First-principles data

compound & symmetry & case & method & remark & result \\
\hline
ZnBeSe$_2$ & #122 & - & r²SCAN & no self-trapped carrier was found & hole self-trapping energy 0.00 eV \\
ullmannite-type PdSbS & - & - & HSE & - & theoretical band gap 0.00 eV \\
Hg$_4$MnIn$_2$Te$_8$ & #119 & face: (0 0 1) & r2SCAN+rVV10 & - & mean surface energy of the equilibrium shape 0.32 J/m²; share of the equilibrium shape on its main form of face 67 %; flatness of the equilibrium shape 1.01; elongation of the equilibrium shape 1; sphericity of the equilibrium shape 0.90; formation energy of a 5 nm particle -0.224 eV per atom \\
BaBe$_2$N$_2$ & #140 & - & HSE & - & theoretical least direct gap 2.39 eV; theoretical band gap with spin-orbit coupling 2.34 eV \\
Cs$_6$Cr$_2$O$_7$ & #14 & - & HSE & - & formation energy -1.71 eV/atom \\
ordered Ba$_{0.25}$Sr$_{0.75}$TiO$_3$ & #123 & neutral O vacancy, at the O-rich extreme & r²SCAN & - & formation energy 4.69 eV \\
Cs$_2$ZnSnTe$_4$ & #121 & - & HSE & - & formation energy -0.77 eV/atom \\
SrCoOS & P63mc & - & HSE & - & theoretical least direct gap 3.46 eV \\
LaCu$_5$Si$_3$ (113) & #63 & - & r²SCAN & - & adsorption energy of whole NH3 in r2SCAN -1.03 eV \\
thortveitite-type Sc$_2$Ge$_2$O$_7$ & - & - & HSE & - & theoretical least direct gap 6.40 eV; density 4.21 g/cm³; energy above competing phases -7 meV/atom \\
Y8Sc23TcO48 & P2 & - & r²SCAN & - & shear modulus 77 GPa; Young's modulus 202 GPa \\
La17TmBi6O36 & P1 & - & r2SCANh & - & volume 17.9 Å³/atom \\